| compound | case | theory | remark | E(+1/0) − Ev, m-HfO₂ [eV] |
|---|---|---|---|---|
| (V_O + F) near the interface of amorphous SiO₂ with overlying monoclinic HfO₂(001) | 0.6 Å into the amorphous SiO2 from interface 1 | TASK | one site in one model; a metastable level in HSE06; the same calculation in HSE06 missed its lab check | 5.03 |